Computed values

| Compound | Symmetry | System | experimental value | Functional | Remark | Result |
|---|---|---|---|---|---|---|
| ZrO2 (zirconium dioxide) | - | film, in (010) orientation,, t ≈ 10 Å, outermost O atoms replaced with S | - | DFT (PBE) | - | mean NN distance 2.183 angstrom; out-of-plane distance between the outermost atoms 10.02 angstrom; separation between a replacement atom and the closest atom in the rest of the thin film 2.619 angstrom |
| Sb2Se3 (antimony triselenide) | Pnma | nanosheet, 1-layer slab | bulk Sb2Se3 (orthorhombic, Pnma): band gap 1.2 eV (0 K, approximate) | PBE0@PBE | - | calculated bandgap energy 1.99 eV |
| CuI (copper iodide) | P3m1 | - | CuI (F-43m): hole mass 1.4 m_e (from emission band temperature shift, exciton-electron collision emission) | DFT-LDA | - | directionally averaged hole effective mass (harmonic mean) 0.540 m₀ |
| SrGa2H2 | P-3m1 | Ta substituting for Sr, 1 in 8 | - | MACE-MPA-0 (machine-learned potential) | - | substitution energy 4.67 eV |
| F1 H3 Na4 (110) surface | P4/mmm | 4.8 Å thick layer | - | MACE-MPA-0 (machine-learned potential) | - | surface energy per unit area 0.28 J/m2 |
| MgCdZn2O4 | P3m1 | neutral O vacancy (next to 1 Mg and 3 Zn), 32-atom cell, from the pure elements | - | DFT (PBEsol) | - | defect formation energy 4.53 eV |
| Mo2N (dimolybdenum nitride) | R-3m | - | - | DFT (PBE) | - | average DOS within approximately ±0.2 eV of the Fermi level 0.557 states/eV per atom; mean Fermi velocity ⟨v_F⟩ 4.167 10⁵ m/s |
| Ir1 Ni5 Pd2 Si8 | Pm | Li_{Ni} (site 2 of 5), 20% Li doping | - | DFT (PBE) | - | average DOS within approximately ±0.4 eV of the Fermi level 0.321 states/eV per atom |
| In3Al2GaN6 | P31m | - | - | PET-OMat-S (machine-learned potential) | - | V/N 13.5 Å³/atom |
| InB3N4 | P-43m | - | - | DFT (PBEsol) | - | calculated bandgap energy 3.36 eV |
| CuPt-ordered InAlP2 | R3m | (11-20) surface, 8.1 Å film | - | PBE+D3 | - | electron affinity χ 3.92 eV |
| ordered AlSb0.5P0.5 | P-4m2 | - | - | PBE+D3(BJ) | - | directionally averaged hole effective mass (harmonic mean) 0.242 m₀; max. Γ phonon freq. (computed cell) 390.7 1/cm; formation energy referenced to the F-43m phases of AlSb and AlP 76.22 meV atom⁻¹ |
| beta-gallium(III) oxide | C2/m | - | smallest direct gap 4.76 eV (β, monoclinic) | GLLB-SC | - | calculated minimum direct band gap 4.543 eV |
| HfZrSnS6 | P3m1 | La substituting for Zr, 1 in 4 | - | MACE-MPA-0+D3(BJ) (machine-learned potential) | - | substitution energy 0.94 eV |
| Mo1 Nb1 Se8 W2 | Pmm2 | S_{Se} (next to 2 Mo and 1 W), 1 of 16 replaced | - | DFT (r2SCAN) | doubtful | average DOS within approximately ±0.4 eV of the Fermi level 0.243 states/eV per atom |
| fluorite-type iron disilicide | - | - | a = 5.43 Å (γ, cubic CaF2 type, metastable phase); FeSi2 (Cmce): density 4.74 g/cm³ | DFT (PBE) | - | lattice parameter a 5.387 angstrom; calculated density 4.758 g cm⁻³; mean NN distance 2.333 angstrom; minimum nearest-neighbour distance 2.333 angstrom |
| Zr2Si (dizirconium silicide) | I4/mcm | (101) slab, 10.3 Å thick layer | - | AM05 | - | average DOS within approximately ±0.2 eV of the Fermi level 0.763 states/eV per atom |
| manganosite (manganese monoxide) | - | (110) slab, 9.4 Å thick layer | - | DFT-LDA | not the ground state | surface energy per unit area 1.56 J/m2 |
| Pd1 Sn4 (001) surface | Ccce | 6.4 Å thick layer | - | vdW-DF-cx | - | work function φ 4.05 eV |
| Co1 Si1 Ti1 (10-10) surface | P-62m | 20.6 Å thick layer | - | DFT (PBEsol) | - | average DOS within approximately ±0.2 eV of the Fermi level 0.849 states/eV per atom |
| ordered In0.5Ga0.5 | Pm-3m | Zn_{Ga}, 1 of 16 replaced | - | DFT-LDA | doubtful: it includes the strain energy of another functional's geometry | substitution energy 0.11 eV |
| Co2 Ge3 Hf3 (001) surface | Cmcm | 19.7 Å thick layer | - | DFT (PBEsol) | - | work function φ 4.53 eV |
| Au1 Pd1 Sn8 (010) surface | C222 | 17.7 Å thick layer | - | DFT (PBE) | - | work function φ 3.99 eV |
| CdI2-type hafnium diselenide | - | nanosheet, 4 layers thick | - | DFT-LDA | - | E_vac − E_VBM 5.73 eV |
| Hf1 Mo1 N2 | P-6m2 | - | - | DFT (PBE) | - | average DOS within approximately ±0.2 eV of the Fermi level 0.276 states/eV per atom; mean Fermi velocity ⟨v_F⟩ 2.461 10⁵ m/s |
| Ti (titanium) | P6/mmm | (10-10) slab, 5.1 Å thick layer | Ti (P63/mmc): mean surface energy 1.7 J/m² | EAM (force field) | - | surface energy per unit area 1.19 J/m2 |
| RuNiAl6 | P-6m2 | - | - | PET-OMat-S (machine-learned potential) | without LO-TO splitting | top zone-centre optical mode 397 1/cm |
| Al2 As1 In1 Sb2 | Cm | - | - | DFT (r2SCAN) | - | lattice parameter a 14.38 angstrom; b lattice parameter 4.330 angstrom; c 6.132 angstrom; calculated density 4.675 g cm⁻³; mean NN distance 2.575 angstrom; conventional-cell β 114.9 deg |
| SnS (tin(II) sulfide) | - | nanosheet | - | revPBE | - | electron affinity χ 3.01 eV |
| ordered WTaS1.5Se2.5 | P3m1 | - | - | rVV10 | - | lattice parameter a 3.370 angstrom; c 25.68 angstrom; calculated density 8.023 g cm⁻³; mean NN distance 2.548 angstrom; avg. distance from Se to its 3 NNs 2.598 angstrom |
| Nb2WCN2 | P3m1 | (11-20) surface, 7.4 Å film | - | DFT (PBE) | - | surface energy per unit area 3.02 J/m2 |
| ordered Mg0.25Zn0.25Cd0.5O | Cmc21 | - | - | MACE-MPA-0 (machine-learned potential) | - | polycrystalline shear wave velocity 2.271 km s⁻¹; Debye temperature (elastic) 312.9 K |